First-principles data

[r2SCAN meta-GGA] spinel CuRh2S4 (Fd-3m): net magnetic moment μ = 0.00 Bohr magnetons per atom
[HSE06 hybrid DFT] YIn2(BO3)3 (C2/c): net magnetic moment μ = 0.00 Bohr magnetons per atom